crystal & symmetry & case & method & remark & result \\
\hline
gaseous GeCl3(OH) & - & name: trichloro(hydroxy)germane & ωB97X-D3(BJ) & - & largest Cl–Ge–O bond angle 111 deg \\
Ni & Fm-3m & Si on Ni's site & RPBE & - & local moment of the impurity atom -0.1 μB; defect-induced change in total magnetic moment -2.5 μB \\
molecular O₂ trapped interstitially in an amorphous In/Ga/Zn oxide, In:Ga:Zn = 1:1:2 & - & vs. gas-phase O₂, Fermi level set to the CB edge, site by a void, relaxed structure for q = 0: triplet O₂, zero metal coordination on each O & r2SCAN & a learned potential made the glass; not checked against measurements, and a related check on crystals missed; without dispersion; one site in one model & formation energy in charge state 0 0.09 eV; formation energy in charge state -1 -0.58 eV; formation energy in charge state -2 -0.62 eV \\
the gas-phase reaction B(OSiMe3)3 → B(OSiMe3)2 + OSiMe3 & - & - & a collision-limit estimate on PBE0-D3(BJ) & not checked against measurements & log10 of the upper limit to the high-pressure-limit rate constant (s⁻¹) at 200 °C -45.3; log10 of the upper limit to the high-pressure-limit rate constant (s⁻¹) at 300 °C -33.6; log10 of the upper limit to the high-pressure-limit rate constant (s⁻¹) at 400 °C -25.3 \\
MoONCl2 adsorbed on Mo/N-terminated β-Mo2N(001) & - & - & rev-vdW-DF2 & - & shortest Mo(adsorbate)–Mo(surface) bond length 2.72 Å; shortest Cl–Mo bond length between adsorbate and surface 2.46 Å; shortest N–Mo bond length between adsorbate and surface 1.96 Å; shortest O–Mo bond length between adsorbate and surface 1.91 Å; maximum Mo-Cl bond length within the adsorbate 2.63 Å; molybdenum–nitrogen bond length in the adsorbate 1.78 Å \\
bulk solid phase of HfF₄ & C2/c & etch reaction HfF4(s) + 3 CH3SH(g) → HfF(SCH3)3(g) + 3 HF(g) & HSE06-D3(BJ)//r2SCAN+rVV10 & only r2SCAN+rVV10 has a lab check's verdict & ΔE_overall per atom removed 4.85 eV \\
Hf₅Rh₂In₄ & Pbam, no. 55 & relaxed using the r2SCAN functional, c the shortest axis and b the longest & PBEsol + Boltzmann transport with a constant mean free path & the same calculation in r2SCAN missed its lab check; the mean Hall coefficient's sign depends on the scattering that is assumed; may not be converged; so anisotropic that a polycrystal's value can lie far from the mean & initial slope dρ_H/dB of the ordinary Hall resistivity for B ∥ a at 295 K (negative if electron-like) -7.04 ×10⁻¹⁰ m³/C; low-field ordinary Hall constant at 295 K for a field applied along the b direction (positive if hole-like) -5.41 ×10⁻¹⁰ m³/C; 295 K low-field ordinary Hall coefficient (B along c, electrons negative, holes positive) -19.7 ×10⁻¹⁰ m³/C; ordinary ⟨R_H⟩ (295 K, B → 0, orientation average) -10.7 ×10⁻¹⁰ m³/C \\
gaseous Mo(NtBu)(NH2)2⁻ & - & doublet, anion of: diamido(tert-butylimido)molybdenum & PBE0-D3(BJ)//ωB97X-D3(BJ) & - & electronic energy of the quartet relative to the doublet 0.31 eV \\
aniline adsorbed on bare CoSi2(111), ending in a Si-Co-Si trilayer & - & coverage 0.91 per nm², intact & r2SCAN+rVV10 & - & distortion energy of the surface on adsorption 0.07 eV; ΔE_def of the adsorbate 0.08 eV; adsorbate-slab interaction energy, excluding deformation energies -1.45 eV; non-local dispersion part of the adsorption energy -0.44 eV \\
H adatom on Rh(111) precovered with 6.0 NH per nm² & - & simulation cell of 1.01 nm² in the surface plane & rev-vdW-DF2 & this method missed its lab check on clean surfaces & formation energy w.r.t. H₂ gas -0.41 eV; adsorption energy difference from the bare surface (positive if weaker) 0.11 eV \\
gas-phase dissociative electron attachment e⁻ + SnCl(NMe2) → Sn(NMe2) + Cl⁻ & - & - & PBE0-D3(BJ)//ωB97X-D3(BJ) & not checked against measurements & 0 K thermochemical threshold energy 0.59 eV \\
a bilayer of H-WSTe (S-W-Te from the bottom) on MoSe2 in AbA BaB stacking & - & sites lettered from the bottom, anions in capitals, strained to a common lattice & r2SCAN+rVV10 & not checked against measurements & theoretical band gap 0.8 eV \\
Au_n cluster (n = 2) adsorbed on a 1T-phase HfS₂ monolayer & - & energetically preferred 3D or upright adsorption geometry & r2SCAN+rVV10 & - & shortest Au-Au distance in the cluster 2.48 Å; distance to the nearest surface S atom 2.32 Å; net Bader charge of the cluster -0.13 e; sum of the Hirshfeld spin moments of the cluster atoms 0.0 μB; adhesion energy of the cluster to the support, without cluster relaxation energy (positive = attractive) 1.49 eV \\
single SnTe sheet adopting the SnS crystal structure & - & at -1% biaxial strain, in a form with the polar displacement turned along the zigzag axis, on the polar form's lattice & r2SCAN & not checked against measurements & total energy minus that of the polar form 19.96 meV per 4-atom cell \\
RuSi & Pm-3m & H trapped at a vacancy of Si, H next to 2 Ru and 2 Si, including the vacancy's formation, H taken from H2 gas, removed Si referred to the pure element & RPBE on rescaled r2SCAN geometries & not checked against measurements & energy of solution ΔE_sol (ZPE not included) 1.17 eV; ΔE_sol (with r2SCAN ZPE correction) 1.21 eV \\
Si & Fd-3m & Bi on Si's site at the extrinsic stacking fault on (111), charge +1 & r2SCAN (VASP) & - & Bader charge of Bi at the site nearest the fault plane -0.3 e; d_min(Bi–Si) at the site closest to the fault plane 2.614 Å; Bi off-site displacement (site nearest the fault plane) 0.01 Å; Bader charge of Bi far from the fault -0.3 e; distance from Bi to its nearest Si neighbor in the bulk-like region far from the fault 2.620 Å; off-center displacement of Bi far from the fault 0.00 Å \\